We ran LDA (VWN) on Au7 Ru1 (Fm3̄m, cubic) (keeping the RuIr₇ lattice) and found that its net spin moment is 0.00 μ_B/atom. We ran DFT (r2SCAN) on Co1 Fe3 Mn3 Pt1 (P4mm, tetragonal) and found that its net spin moment is 2.44 μ_B/atom.